With PBEsol, we obtain for MoO₉Te₂ (P-3m1, trigonal) a D_calc of 5.066 g/cc, an average distance from each atom to its closest neighbor of 1.887 Å, an a of 5.350 Å, a unit-cell parameter c of 6.548 Å and a mean nearest-neighbour (NN) distance of tellurium for a coordination number of 6 of 1.895 Å.

With PBE, we obtain for a (001)-oriented CN₄Nb₅ surface (I4/m, tetragonal) (4.4 Å thick film) a surface energy σ of 1.12 J/m².

With SevenNet-0 (machine-learned potential), we obtain for Zr substituting for Ta in theta-TaN (P-6m2) (1 in 18) a substitution energy of -0.69 eV.

With HSE06@PBE, we obtain for a (111)-oriented antifluorite lithium sulfide surface (Fm-3m, cubic) (6.6 Å thick film) an ionization potential of 5.38 eV.